First-principles data

- CsKNaSb (P-3m1): MACE-MPA-0 (machine-learned potential) compression modulus 12 GPa
- rhombohedral As3 Be4 Na1 (R-3m): PET-OMat-S (machine-learned potential) compression modulus 57 GPa